According to PET-OMat-S (machine-learned potential), Co4PdNi in P-6m2 has a bulk modulus of 177 GPa.
At the r2SCAN level, V₅PtC₂ in Immm shows a bulk modulus of 254 GPa.
At the PET-MAD-S 1.6 (machine-learned potential) level, SrZnGa in Imm2 shows a bulk modulus of 37 GPa.
According to SevenNet-l3i5 (machine-learned potential), LiBaBiI₃Cl₃ in P1 has a bulk modulus of 17 GPa.
According to PET-OMat-S (machine-learned potential), MgScCuZn in F-43m has a bulk modulus of 73 GPa.
According to r2SCAN, RuPd₃Ni₂ in P2/m has a bulk modulus of 215 GPa.
At the PBEsol level, Nb₆Mo₅Rh in Immm shows a bulk modulus of 234 GPa.
At the MACE-MPA-0 (machine-learned potential) level, RhNi₂Al₃ in P4/mmm shows a bulk modulus of 180 GPa.
At the PBEsol level, Y₂Pt₆P in C2/m shows a bulk modulus of 188 GPa.
According to PET-OMAD-S (machine-learned potential), MgCd₅Hg₂Se₈ in Cm has a bulk modulus of 50 GPa.
At the PET-OMat-S (machine-learned potential) level, W3Ta2NbPt6 in C2/m shows a bulk modulus of 255 GPa.
According to vdW-DF2, Rb₂K₂Zn₂SiGe in Amm2 has a bulk modulus of 14 GPa.
At the PET-MAD-S 1.6 (machine-learned potential) level, SrPS4 in P-1 shows a bulk modulus of 23 GPa.
According to PET-OMat-S (machine-learned potential), Co₄Ni₈Cu in C2/m has a bulk modulus of 188 GPa.
At the HSE06 level, silver tetrabromomercurate(II) in I-4 shows a bulk modulus of 9 GPa.
At the PBEsol level, CrPt₄ in I4/m shows a bulk modulus of 260 GPa.
At the PET-OMat-S (machine-learned potential) level, Cu₂GeSSe₂ in Cmc2₁ shows a bulk modulus of 63 GPa.
According to SevenNet-0 (machine-learned potential), Cu₃AgNb₄O₁₂ in P1 has a bulk modulus of 149 GPa.
According to PBEsol, TiAuAl in P-6m2 has a bulk modulus of 143 GPa.
According to PET-MAD-S 1.6 (machine-learned potential), SnGeSe₂Te₂ in P1 has a bulk modulus of 17 GPa.
At the PET-MAD-S 1.6 (machine-learned potential) level, ordered Mo₀.₅W₁.₅Sb₃ in Cm shows a bulk modulus of 101 GPa.
According to PBEsol, SrPtTe in Cmcm has a bulk modulus of 68 GPa.
According to SevenNet-0 (machine-learned potential), LuY2Co9 in R-3m has a bulk modulus of 111 GPa.
At the PET-OMAD-S+D3(BJ) (machine-learned potential) level, GaAl₃BAs₅ in R3m shows a bulk modulus of 80 GPa.
According to SevenNet-0 (machine-learned potential), Co₆LiZnGa₄ in I4/mmm has a bulk modulus of 161 GPa.
According to PBEsol, Ga₄AlAsSb₄ in Cm has a bulk modulus of 55 GPa.
At the PBEsol level, HfZrGa2 in I-4m2 shows a bulk modulus of 129 GPa.
At the r2SCAN level, Fe6NiPtN2 in Fm-3m (remark: doubtful: two programs disagree under PBEsol) shows a bulk modulus of 213 GPa.
At the EAM (force field) level, CoPdNi in C2/m shows a bulk modulus of 163 GPa.
At the PBEsol level, MoCo8 in I4/mmm shows a bulk modulus of 250 GPa.
According to PET-OMat-S (machine-learned potential), CoNi₅Al₉ in R3 has a bulk modulus of 133 GPa.
According to MACE-MPA-0 (machine-learned potential), Ta5Pt in C2/m has a bulk modulus of 237 GPa.